Simulation summary

Task: estimate the r2SCAN+rVV10 result for the 121Sb Mössbauer spectrum of C4H16In2N2Sb2Se7 in C2/c, monoclinic.
Answer: δIS (Sb, rel. to InSb) -4.27 mm/s, eQV_zz(Sb) 9.64 mm/s, zz component of the Sb electric-field-gradient tensor in its principal axis system -22.0 ×10²¹ V/m² and antimony electric field gradient (EFG) asymmetry parameter 0.07

Q: What does r2SCAN+U give for Li4FeSbTe2O12 in P1?
A: The max. atomic-sphere spin moment ms is 3.98 Bohr magnetons.

Task: estimate the r2SCAN+rVV10 result for HgNpSnCl6 in P312, trigonal.
Answer: occupied Sn 5s band center relative to the valence band maximum -5.23 eV, Sn 5p PDOS per atom integrated over occupied states 1.2, Cl 3p PDOS per atom integrated over occupied states 5.3 and occupied Cl 3p band center relative to the valence band maximum -3.44 eV

Q: What does r2SCAN give for Ca3(BH4)3(BO3) in Cmc2_1, orthorhombic?
A: The average QTAIM atomic volume of Ca is 12.6 Å^3, the average QTAIM atomic volume of H is 9.3 Å^3, the average QTAIM atomic volume of B is 3.1 Å^3 and the average QTAIM atomic volume of O is 15.4 Å^3.

Q: What does r2SCAN give for Y6C2O3N in C2/m, monoclinic?
A: The Re εr at 633 nm wavelength is 5.4 and the imaginary permittivity ε″ at 633 nm is 3.6.

Task: estimate the r2SCAN+rVV10 result for RbBe2NpCl8 in R-3.
Answer: shortest Be–Cl bond length 1.93 Å, shortest Np–Cl bond length 2.76 Å and shortest Rb–Cl bond length 3.54 Å

Task: estimate the r2SCAN result for SbAs3 in Pmmn, orthorhombic.
Answer: optical reflectivity R at 450 nm 63 %, optical reflectivity R at 550 nm 60 %, optical reflectivity R at 633 nm 60 % and optical reflectivity R at 650 nm 59 %

Task: estimate the r2SCAN result for Y2CoRu3 in R-3m, rhombohedral.
Answer: interband imaginary permittivity ε″ at 3 eV 15 and interband imaginary permittivity ε″ at 5 eV 7.7

Task: estimate the r2SCAN+U result for CaCoO3 in P-1.
Answer: CBM effective mass 22.00 m_e

Task: estimate the r2SCAN result for NaZnHP2O7 in P-1, triclinic.
Answer: pressure coefficient of the band gap dE_g/dP 66.6 meV/GPa, computed hydrostatic deformation potential of the gap (dE_g/dlnV) -4.27 eV, computed slope of the minimum direct gap vs. ln(V/V0) -4.57 eV and modulus of hydrostatic compression 64.1 GPa

Q: What does r2SCAN give for Ra2PtCmO6 in Fm-3m, cubic?
A: The unscreened Drude plasma frequency ħω_p is 1.39 eV, the lowest plasmon excitation energy is 19.66 eV, the solar absorptance of an opaque sample is 81 %, the T_lum (film thickness 10 nm) is 91 % and the average interband ε₂ between 800 and 2500 nm is 4.6.

Q: What does r2SCAN give for RbScTi2O6 in C2/c, monoclinic?
A: The hole effective mass at 6° from the normal to the bc plane is 2.7 m_e, the b-axis hole mass mh,b is 7.5 m_e and the hole eff. mass (6° from c) is 10 m_e.

Q: What does r2SCAN+U give for Ni3PaO6 in R3?
A: The electron effective mass mn* (density of states) is 3.0 m_e, the conduction band effective density of states Nc at 300 K is 1.3e+20 cm^-3, the energy separation to the next conduction band of the same spin is 2.06 eV, the hole mass is 3.2 m_e, the hole DOS effective mass is 3.6 m_e and the valence band effective density of states Nv at 300 K is 1.7e+20 cm^-3.

Q: What does HSE06 give for CsFe(HPO4)F2 in C222_1, orthorhombic?
A: The computed smallest valence-to-conduction band separation at the same k-point is 4.34 eV.

Task: estimate the r2SCAN+rVV10 result for AgBiSnSe4 in Imma, orthorhombic.
Answer: shear modulus 12.4 GPa, Young's modulus of elasticity 34.7 GPa, Poisson coefficient 0.40, mass per unit volume 6.45 g cm⁻³, modulus of hydrostatic compression 55.4 GPa and universal anisotropic index 1.8

Task: estimate the r2SCAN result for VFeRh4Zn2 in P4/mmm.
Answer: ωp 1.96 eV, root-mean-square Fermi velocity 3.13 ×10⁵ m/s, product of electrical resistivity ρ and carrier mean free path λ 44.1 ×10⁻¹⁶ Ω m², min. plasma freq. 1.79 eV, maximum Drude plasma frequency 2.03 eV and product of bulk resistivity and mean free path (ρ0λ) along the optimal axis 42.3 ×10⁻¹⁶ Ω m²

Q: What does r2SCAN give for Sr2Mg2Al15 in R-3m?
A: The interband imaginary permittivity ε″ at 3 eV is 11 and the interband imaginary permittivity ε″ at 5 eV is 2.6.

Task: estimate the HSE06 result for α-MgH2.
Answer: computed band gap 4.85 eV

Q: What does r2SCAN+rVV10 give for BaLa2Te4 in Cmcm?
A: The shortest La–Te bond length is 3.12 Å and the shortest Ba–Te bond length is 3.41 Å.

Q: What does r2SCAN+rVV10 give for RbNa2NbBr8 in P-1, triclinic?
A: The shortest Nb–Br bond length is 2.49 Å, the shortest Na–Br bond length is 2.72 Å and the shortest Rb–Br bond length is 3.46 Å.

Q: What does r2SCAN give for YbPtIn2 in Cmcm?
A: The 44 component of the elastic stiffness tensor in Voigt notation is 37.4 GPa, the 55 component of the elastic stiffness tensor in Voigt notation is 62.4 GPa and the 66 component of the elastic stiffness tensor in Voigt notation is 29.7 GPa.

Task: estimate the r2SCAN result for ScHfCoSi2 in C2/m, monoclinic.
Answer: bulk modulus 149 GPa

Task: estimate the r2SCAN+rVV10 result for C5H4O3 in P2_1/c, monoclinic.
Answer: B/G 2.28, compressional wave velocity 3.84 km/s, transverse speed of sound 2.02 km/s, Debye velocity 2.26 km/s, Debye temperature 318 K and κph,min 0.98 W/(m K)

Q: What does r2SCAN+U give for angelellite (Fe4O3(AsO4)2) in P-1?
A: The bulk modulus is 131 GPa.